Calculated properties

At the HSE06 level, Sr3Al3N5 (P-1) shows a calculated min. direct gap of 3.54 eV and a calculated Eg (with SOC) of 3.36 eV. According to HSE06, tetragonal Cl4F2OsRb2 (I4/mmm, No. 139) has a calculated min. direct gap of 2.21 eV. At the HSE06 level, monoclinic LaRb2S4Sc (P2/m, No. 10) shows a calculated min. direct gap of 2.97 eV and a calculated Eg (with SOC) of 2.95 eV. According to HSE06, O3-NaS2V (R-3m, No. 166) has a calculated min. direct gap of 1.42 eV. According to HSE06, Cu3InTiTe4 (P21/m) has a calculated min. direct gap of 1.42 eV, a calculated Eg (with SOC) of 0.93 eV and a calculated minimum direct band gap with spin-orbit coupling of 1.40 eV. At the HSE06 level, triclinic Al2HgSeTe3 (P1, No. 1) shows a calculated min. direct gap of 2.00 eV, a calculated Eg (with SOC) of 1.73 eV and a calculated minimum direct band gap with spin-orbit coupling of 1.76 eV. At the HSE06 level, monoclinic FeNpO6Sr2 (P21/c, No. 14) shows a calculated min. direct gap of 2.29 eV. At the HSE06 level, NaInWF6 (P-31c) shows a calculated min. direct gap of 1.89 eV.